DFT results

r²SCAN+rVV10 predicts that a free-standing (111) film of 4 cation layers cut from polar orthorhombic (Pca21) HfO2 (polar axis c, with 1 × (OH⁻ added on the positive face and H⁺ added on the negative face) per 45 Å² cell) (remark: not checked against measurements; sensitive to the arrangement of H; the k-mesh can miss a band edge) has an ionization energy at the positive polar face of 6.52 eV, an ionization energy (IE) at the face with negative polarization charge of 6.09 eV, an electron affinity χ of the positively poled surface of 2.07 eV, a depth of the conduction band minimum below the vacuum level of the negative polar face of 1.64 eV and a theoretical bandgap (counting any surface states) of 4.45 eV.
r²SCAN+rVV10 gives a substrate-free ZrO2 film with a thickness of 8 cation layers, cut parallel to the (011) plane of the polar Pca21 crystal (polar along c, each face carrying 1 H2O per 38 Å² surface cell) (remark: the same calculation in HSE06 missed its lab check; it may have no barrier to the lower form; sensitive to the arrangement of H; only metastable; the k-mesh can miss a band edge) an ionization energy from the bulk VBM at the positive polar surface of 5.93 eV and an ionisation energy from the bulk band edge (polarisation's negative face) of 7.85 eV.